Simulation summary

RPBE on r2SCAN geometries predicts that W impurity in titanium silicide (TiSi) (space group Pnma) (rich limits set by the pure elements or spontaneous vacancies, ignoring other compounds) (remark: not checked against measurements; this route is in doubt) has an equilibrium activation energy of diffusion as an interstitial, from its most stable site (Ti-rich) of 5.23 eV and an equilibrium activation energy of diffusion as an interstitial, from its most stable site (Si-rich) of 6.71 eV.

HSE06-D3(BJ)//r2SCAN+rVV10 predicts that the etch step *Al + *NH2 + HI(g) → *Al-I + NH3(g) (HI turning NH2 into NH3) on AlN(10-10) facet whose top Al atoms each carry one NH2 and whose top N atoms each carry one H (0.93 nm² cell) (remark: not checked against measurements) has a reaction energy (from the separated reactants to the separated products) of -0.89 eV and a reaction energy (from the separated reactants to the separated products, at the best site found) of -0.98 eV.

HSE predicts that Ca on La's site next to Ca on La's site in rhombohedral LaAlO3 (space group R-3c) (in its lowest form at each charge) (remark: rough, as the host's stress is far from linear; the supercell may bias an open shell's anisotropy; not checked against measurements) has a lowest principal value of the elastic dipole (positive if it expands the crystal) (charge +1, Fermi level at the valence band top) of -10.7 eV, a middle principal value of the elastic dipole (positive if it expands the crystal) (charge +1, Fermi level at the valence band top) of -3.4 eV and a highest principal value of the elastic dipole (positive if it expands the crystal) (charge +1, Fermi level at the valence band top) of 2.8 eV.

GGA-PBEsol predicts that a single Al adatom on Os(0001) (remark: the same calculation in r2SCAN+rVV10 missed its lab check on barriers) has a hopping diffusion barrier in the easiest direction of 0.246 eV.

HSE predicts that a Cr-for-Al substitution in sapphire (Al2O3) (charge +1, spin 1, about C1 symmetry, nucleus: Cr with 6 O at 1.84 to 1.96 Å, part of the defect and with the most spin) (remark: transition-metal guests' couplings missed their lab check; the orbital term is left out, and may be large) has a principal ⁵³Cr hyperfine value (smallest in size) of 13.4 MHz, a principal ⁵³Cr hyperfine value (middle in size) of 23.1 MHz, a principal ⁵³Cr hyperfine value (largest in size) of 48.5 MHz and a core-polarization part of the isotropic ⁵³Cr hyperfine coupling of 55.9 MHz.

HSE predicts that Sn adsorbed on free-standing single-layer InSe (remark: such sites, shapes and spins missed their lab check) has a net spin moment (charge -1) of 1 μB, a distance from the Sn atom to its nearest neighbour, Se (charge -1) of 2.68 Å, a height of the Sn atom above the sheet's outer atomic plane (charge -1) of 2.09 Å and a Bader charge of the Sn atom (charge -1) of 0.51 e.

r²SCAN predicts that an O atom (bonded to 4 In; 3.43 Å from the defect) at an O vacancy (charge 0; the missing O was bonded to 1 In, 1 Ga and 1 Zn; nearest metals In at 1.8 Å, Ga at 2.5 Å, Zn at 2.6 Å, Zn at 2.7 Å and In at 3.3 Å) in amorphous In-Ga-Zn oxide (In:Ga:Zn = 3:2:1) (remark: not checked against measurements; a learned potential made the glass; it may ionize in a larger cell; with the core hole its sign may differ) has an initial-state O 1s binding-energy shift (relative to its element's mean in the defect-free film) of -0.11 eV and an initial-state O 1s binding-energy shift (relative to the same atom without the defect) of -0.09 eV.

r²SCAN predicts that an O vacancy with added 2 H near the interface of SiO2 on Si(001) (model 2) (5.2 Å into the amorphous SiO2 from interface 1) (remark: one site in one model; not checked against measurements) has a binding energy (positive if bound) relative to 2 separate atoms of interstitial H 5.3 Å into the amorphous SiO2 (Fermi level at the VBM of Si) of 3.78 eV, a binding energy (positive if bound) relative to 2 separate atoms of interstitial H 5.3 Å into the amorphous SiO2 (Fermi level at mid-gap of Si) of 4.54 eV and a binding energy (positive if bound) relative to 2 separate atoms of interstitial H 5.3 Å into the amorphous SiO2 (Fermi level at the CBM of Si) of 4.53 eV.